First-principles data

Compound, Space group, System, Theory, Remark, Result
SiAl7, P4/mmm, "neutral Al vacancy (site 1 of 3), 32-atom cell, Si-rich", PBEsol, doubtful, defect formation energy 0.97 eV
ordered Ga0.5Al0.5N, No. 156, "neutral Al-on-Ga antisite, pure-element reservoirs, 36-atom supercell", SevenNet-l3i5 (machine-learned potential), -, defect formation energy -1.89 eV
InGaPAs, Pmn21, "(100) surface, 4.1 Å film", PBE, -, electron affinity 3.60 eV
MgCdGa2Al2O8, Imm2, "neutral Li interstitial, 28-atom cell", mBJ, -, calculated widest gap near the Fermi level 4.273 eV; calculated gap between filled and empty levels 0.000 eV
2H-SSeW, -, "free-standing 2D crystal, 2-layer-thick film", rev-vdW-DF2, doubtful, ionization energy 5.92 eV
(110)-oriented zincblende boron phosphide surface, No. 216, film 12.8 angstroms in thickness, r2SCAN+D3(BJ), -, ionization energy 5.71 eV
(11-20)-oriented ordered Cd0.4Zn0.6S surface, No. 160, film 5.9 angstroms in thickness, PBE+D3(BJ), -, ionization energy 6.07 eV
AuGa2, -, "(111) film, about 14 Å thick, with Sb for the outermost Ga", r2SCAN+rVV10, -, work function 4.43 eV
beta-germanium nitride, -, "neutral Ge self-interstitial, supercell size: 28 atoms", r2SCAN, doubtful, net spin moment of the cell 0.389 μB; largest spin moment on one atom 0.145 μB
ordered Cd0.75Zn0.25Te0.25S0.25Se0.5, No. 8, -, LDA, -, bulk modulus 60 GPa
inverse Heusler Mn2RuSi, No. 216, "neutral Ru-on-Mn antisite (next to 4 Mn and 4 Si), pure-element reservoirs, 32-atom supercell", PET-OMat-S (machine-learned potential), -, defect formation energy -0.33 eV
h-Al2Ti, -, "neutral interstitial C, supercell size: 36 atoms", PBEsol, -, largest shift of a host atom 0.088 Å